Computed values

Q: What does r2SCAN+rVV10 give for a (121) slab of ordered In$_{0.8}$Ga$_{0.2}$N [I-4, #82] (remark: may be polar)?
A: The specific surface energy is 2.2 J m-2.

Q: What does r2SCAN+rVV10 give for a (001) slab of Zr$_{2}$Co$_{2}$SnTe [P-4m2, #115] (ISPIN = 1) (remark: may be polar)?
A: The specific surface energy is 2.2 J m-2.

Task: estimate the r2SCAN+rVV10 result for a (001) slab of Ba$_{2}$ZrTe$_{2}$Se$_{2}$ [Pbam, #55].
Answer: specific surface energy 0.6 J m-2

Q: What does r2SCAN meta-GGA give for the (0001) surface of Na2Sr2N [P-3m1]?
A: The specific surface energy is 0.4 J m-2.